First-principles data

Calculations on a rhenium-for-hafnium substitution (12-fold site) in Hf5Te4 [No. 87] (1 in 15) with MS1 yield an electronic density of states near the Fermi level (within about 0.4 eV) of 0.536 states/eV per atom.
Calculations on a palladium-for-copper substitution in GeCu2O4 [No. 70] (1 in 8) with HSE yield a calculated max. energy gap near EF of 2.879 eV, a calculated energy gap between occupied and unoccupied states of 2.879 eV, a net spin magnetic moment per cell of 1 μB and a largest atomic spin magnetic moment of 0.763 μB.
Calculations on a (101)-oriented Hf5Mn4Fe surface [No. 123] (12.2 Å film) with r²SCAN yield a calculated bandgap of 0.00 eV.
Calculations on a (010)-oriented Ba2CaUO6 surface [No. 14] (6.1 Å film) with HSE yield a mean nearest-neighbour (NN) spacing of 2.102 Å, a film thickness (nucleus to nucleus) of 4.977 Å and a shortest interatomic distance of 1.920 Å.
With r²SCAN, we obtain for Cu substituting for Au (5-fold site) in Sr2Au3AgGa4 [C222] (1 in 9) a ΔE_sub of 0.84 eV.
Calculations on a neutral fluorine-site vacancy in RuGaF6 [No. 148] (32-atom cell) with r2SCAN+rVV10 yield a net spin magnetic moment per cell of 5 μB and a largest atomic spin magnetic moment of 1.462 μB.
Experimentally, Ta3Pt (Pm-3n) has a band gap of 0 eV (A15, a metal, no gap). Calculations on A15 Ta3Pt with r²SCAN yield a calculated bandgap of 0.00 eV.
Calculations on a bismuth-for-strontium substitution in SrZrO3 [No. 62] (1 in 8) with r2SCAN+D3(BJ)-ATM (remark: doubtful: the result may have an error that comes from the set-up or the analysis) yield a largest atomic spin magnetic moment of 0.185 μB.
Calculations on a zirconium-for-yttrium substitution in YAu8Al2 [No. 12] (1 in 4) with GGA-PBEsol yield a ΔE_sub of 1.23 eV.
With GGA-PBEsol, we obtain for a (101)-oriented ThCr2Si2-type BaRu2As2 surface [No. 139] (3.9 Å film) a VBM depth below vacuum of 4.32 eV.
With r²SCAN, we obtain for a (11-20)-oriented La3GeS2 surface [No. 164] (8.5 Å film) a mean nearest-neighbour (NN) spacing of 2.888 Å, a film thickness (nucleus to nucleus) of 6.605 Å and a shortest interatomic distance of 2.845 Å.
Calculations on a (110)-oriented TaPtAl surface [No. 216] (14.9 Å film) with WC yield a WF of 4.07 eV.
With MACE-MPA-0 (machine-learned potential), we obtain for MnPd2Ga [I4/mmm] a bulk modulus of 143 GPa.
Calculations on Y8FeSb3Se4 [No. 166] with GGA-PBEsol yield a ΔHf of -1.28 eV per atom.
Calculations on the (010) surface of Cd4HgS4Se [Imm2] (8.3 Å film) with HSE yield a calculated bandgap of 1.97 eV.
With AM05, we obtain for a neutral magnesium-on-gold antisite in Mg7Au2In [No. 139] (50-atom cell) an electronic density of states near the Fermi level (within about 0.4 eV) of 0.373 states/eV per atom.
With HSE, we obtain for CsAuC2 [No. 123] a calculated bandgap of 2.88 eV.
With GGA-PBEsol, we obtain for a tantalum-for-scandium substitution in ScPt2Ag [No. 139] (1 in 8) a ΔE_sub of 1.21 eV.
With v2-sregTM, we obtain for Ti3O4 [Fmmm] a calculated bandgap of 0.00 eV.
Calculations on a sulfur-for-oxygen substitution in LiLa2FeO6 [No. 148] (16.7% S) with r2SCAN+rVV10 (remark: not the ground state) yield a net spin magnetic moment per cell of 3 μB and a largest atomic spin magnetic moment of 2.577 μB.
With HSE12s, we obtain for a (11-20) film of LaFe2Si (about 8 Å thick (on the ordered crystal's own axes), with Mn for the outermost Fe) a net spin moment of 1.59 μB per atom.
With N12, we obtain for a freestanding sheet of In2TeS a calculated max. energy gap near EF of 1.001 eV and a calculated energy gap between occupied and unoccupied states of 1.001 eV.
With GGA-PBEsol, we obtain for CaPd2Zn2 [I4/mmm] an electronic density of states near the Fermi level (within about 0.2 eV) of 0.324 states/eV per atom.
With r2SCAN+SOC, we obtain for a (11-20)-oriented PtAu3 surface [No. 166] (4.3 Å film) a WF of 5.08 eV.